First-principles data

At the r²SCAN level, Sc5CS4 [I4/m] shows a volume of 17 Å³/atom. According to r²SCAN, a (211)-oriented surface of orthorhombic ruthenium osmium silicide (RuOsSi$_{4}$) [Cmce] has a surface energy of 2.0 J/m2. At the r2SCAN+rVV10 level, a (111)-oriented surface of triclinic Cs$_{3}$P$_{3}$O$_{2}$F$_{16}$ [P$\bar{1}$] shows a surface energy of 0.2 J/m2. At the r²SCAN level, a (111)-oriented surface of tetragonal zirconium tungsten nitride (Zr$_{3}$W$_{4}$N$_{12}$) [P4/nbm] shows a surface energy of 1.2 J/m2. According to r2SCAN+U, a (10$\bar{1}$4)-oriented surface of rhombohedral magnesium manganese oxide (MgMnO$_{2}$) [R$\bar{3}$m] has a surface energy of 0.9 J/m2. At the r²SCAN level, Co5B16 [Pmma] shows a density of 5.17 g/cm³, an energy above competing phases of 30 meV/atom, a cohesive energy of 5.95 eV/atom and a states at Fermi level of 0.20 per eV per atom. At the r²SCAN level, TiMoSi4 [P4/mmm] shows a shear modulus of 139 GPa and a Young's modulus of 331 GPa. At the r²SCAN level, tetragonal lithium copper aluminum silicide (Li$_{4}$CuAlSi$_{2}$) [P$\bar{4}$m2] shows a formation energy of -0.3 eV/atom. According to r²SCAN, tetragonal scandium zinc aluminum germanide (Sc$_{3}$ZnAl$_{7}$Ge) [I4/mmm] has a volume of 17 Å³/atom. According to G₀W₀@r2SCAN, cubic cobalt titanium telluride (CoTiTe) [F$\bar{4}$3m] has a lifetime of electrons at 2 eV by G0W0 of 1.4 fs, an inelastic mean free path of electrons at 2 eV by G0W0 of 0.7 nm, an inelastic mean free path of electrons at 5 eV by G0W0 of 0.6 nm, a lifetime of holes at 2 eV by G0W0 of 8.1 fs and an inelastic mean free path of holes at 2 eV by G0W0 of 1.2 nm. According to HSE, rhombohedral magnesium zinc telluride (MgZnTe$_{2}$) [R3m] has a calculated band gap of 2.5 eV. According to r²SCAN, a (221)-oriented surface of tetragonal Ti-Ni-Pd compound TiNiPd$_{2}$ [P4/mmm] (spin polarization neglected) has a work function of 4.4 eV. At the HSE level, chalcopyrite zinc silicon diarsenide [I$\bar{4}$2d] shows a calculated least direct gap of 1.75 eV. Experiment gives it a smallest direct gap of 2.12 eV (chalcopyrite, 300 K, A transition, pseudodirect material). At the r2SCAN+rVV10 level, the (111) surface of TlVCl6 [C2/c] shows an ionization potential of 7.5 eV. According to r²SCAN, hexagonal Li-Ir-Cu compound Li$_{4}$IrCu [P6/mmm] has a density of 6.05 g/cm³, a cohesive energy of 2.96 eV/atom and a states at Fermi level of 0.232 per eV per atom. At the phonons at Γ and the response to a field (r2SCAN+rVV10) level, trigonal SnGe$_{2}$Te$_{3}$ [P3m1] (temperature: 900, bands: hse06, carriers: electrons, doping: 19) shows a static permittivity, as AMSET was given it of 121.2 and a polar phonon's effective energy of 18 meV.